Simulation summary

Calculations on WMo3Te8 (space group P-6m2) with LDA yield a calculated VBM–CBM gap of 0.7 eV.
With GGA-PBEsol, we obtain for Sr2ZnTeO6 (space group C2/m) (-0.75% biaxial strain in the (001) plane) an effective mass of electrons of 0.38 m₀.
Calculations on In3Ga5N8 (space group Pm) (+1.5% biaxial strain in the (001) plane) with GGA-PBEsol yield a calculated lowest direct band-gap energy E_dir of 0.683 eV.
With LDA, we obtain for Ge2SbScTe5 (space group P3m1) (+1.2% biaxial strain in the (0001) plane) an energy relative to the unstrained structure of 2.277 meV/atom and a ⟨σ_∥⟩ (tension positive) of 1.082 GPa.